DFT results

We ran r2SCAN+rVV10 on P63/mmc CuScO2(11-20) on I-42d AgAlS2(101) and found that its work of interfacial separation is 1.41 J m-2, its shortest film–substrate distance is 1.79 Å and its interface dipole is -2.11 eV.
We ran r2SCAN+rVV10 with HSE06 band edges on titanium dioxide (100) (P4_2/mnm) on barium antimonate (11-20) and found that its ΔE_v (TiO2 relative to BaSb2O6) is 1.63 eV and its ΔE_c (TiO2 relative to BaSb2O6) is 0.144 eV.
When CdPSe3 on ZrNCl is calculated with r2SCAN+rVV10 with HSE06 band edges (remark: this method failed a lab check: barrier for holes), the ΔE_v (ZrNCl relative to CdPSe3) is -1.19 eV.
We ran r2SCAN+rVV10 on a film of VFeSb (110) on barium stannate (110) and found that its work of interfacial separation is 2.75 J m-2, its shortest film–substrate distance is 1.74 Å and its interface dipole is -0.141 eV.
When a film of chromium triiodide (0001) on silicon (111) is calculated with r2SCAN+rVV10, the shortest film–substrate distance is 3.65 Å.
When a film of iridium triarsenide (110) on barium stannate (110), coincidence cell 2 is calculated with r2SCAN+rVV10, the work of interfacial separation is 1.74 J m-2, the shortest film–substrate distance is 1.80 Å and the interface dipole is -0.169 eV.
When beryllium fluoride (01-11) on rubidium hydride (100), coincidence cell 2 is calculated with r2SCAN+rVV10 with HSE06 band edges, the ΔE_v (BeF2 relative to RbH) is -6.21 eV and the ΔE_c (BeF2 relative to RbH) is 0.951 eV.
We ran DFT (r2SCAN) on the germanium (110)/titanium monosilicide interface and found that its interfacial energy per unit area (γ_int) is 1.13 J m-2.
We ran r2SCAN+rVV10 on a film of RbNdO2 (10-14) on copper gallium sulfide (110) and found that its work of interfacial separation is 0.818 J m-2, its shortest film–substrate distance is 1.82 Å and its interface dipole is -2.43 eV.
We ran r2SCAN+rVV10 on a film of InGaAs2 (112) [zincblende (110)] on lanthanum yttrium oxide (001), coincidence cell 4 and found that its work of interfacial separation is 1.40 J m-2 and its shortest film–substrate distance is 1.90 Å.
We ran DFT (r2SCAN) on Ru3Mn on amorphous Al2O3 (remark: a learned potential made the glass; this method failed a lab check: effective work function on HfO₂) and found that its effective work function of the metal on the dielectric is 4.47 eV.
When a film of arsenic trisulfide (010) on antimony telluride (0001) is calculated with r2SCAN+rVV10, the work of interfacial separation is 0.272 J m-2, the shortest film–substrate distance is 3.42 Å and the interface dipole is 0.129 eV.
When the HfS2 bilayer is calculated with r2SCAN+rVV10 (remark: this method failed a lab check: work of separation), the interlayer separation energy is 0.271 J m-2.
When Sr2ZnN2 (110) on potassium iodide (110) is calculated with r2SCAN+rVV10 with HSE06 band edges, the ΔE_v (Sr2ZnN2 relative to KI) is 2.26 eV and the ΔE_c (Sr2ZnN2 relative to KI) is -0.832 eV.
When Ccce AuSn4(110) on Fm-3m BaSe(100), fit 2 is calculated with r2SCAN+rVV10 with HSE06 band edges (remark: this method failed a lab check: a barrier's change between two metals on one substrate), the Schottky barrier Φ_n is 0.765 eV and the Schottky barrier Φ_p is 1.90 eV.
We ran r2SCAN+rVV10 with HSE06 band edges on an YbPd (110) contact to phosphorus pentoxide (100) (remark: this method failed a lab check: a barrier's change between two metals on one substrate) and found that its Schottky barrier Φ_n is 0.402 eV and its Schottky barrier Φ_p is 7.20 eV.
We ran r2SCAN+rVV10 on Pnma PtSi(100) on P63mc MoN(10-10) and found that its work of interfacial separation is 2.75 J m-2, its shortest film–substrate distance is 1.73 Å and its Φ(PtSi) − Φ(MoN) is 0.620 eV.
When hafnium silicate with an AuTc metal gate is calculated with DFT (r2SCAN) (remark: a learned potential made the glass), the vacuum work function of the separated metal slab is 4.72 eV and the work of separation with slabs frozen at the interface geometry is 0.467 J m-2.
When a chromium monoboride (010) contact to KPrTe2 (10-11), coincidence cell 2 is calculated with r2SCAN+rVV10 with HSE06 band edges (remark: this method failed a lab check: a barrier's change between two metals on one substrate; 4f levels left out), the Schottky barrier Φ_n is 0.523 eV and the Schottky barrier Φ_p is 1.08 eV.
When a tungsten sulfoselenide/MoSSe van der Waals heterostructure is calculated with r2SCAN+rVV10 with HSE06 band edges, the ΔE_c (WSeS relative to MoSSe) is -0.330 eV.
We ran r2SCAN+rVV10 on a film of tantalum carbide (100) on yttrium diboride (10-11), coincidence cell 2 and found that its work of interfacial separation is 2.35 J m-2, its shortest film–substrate distance is 1.64 Å and its Φ(TaC) − Φ(YB2) is 0.449 eV.
We ran r2SCAN+rVV10 on a film of titanium aluminide (110) on copper aluminum ditelluride (110) (remark: this method failed a lab check: work of separation) and found that its work of interfacial separation is 1.42 J m-2.
We ran r2SCAN+rVV10 on a film of MnPd (110) on dicobalt boride (110) and found that its work of interfacial separation is 3.55 J m-2, its shortest film–substrate distance is 2.46 Å and its Φ(MnPd) − Φ(Co2B) is -0.632 eV.
We ran r2SCAN+rVV10 with HSE06 band edges on ZnPtF6 (01-12) on Sr3P2O8 (01-12), coincidence cell 2 and found that its ΔE_v (ZnPtF6 relative to Sr3P2O8) is -0.859 eV and its ΔE_c (ZnPtF6 relative to Sr3P2O8) is -4.13 eV.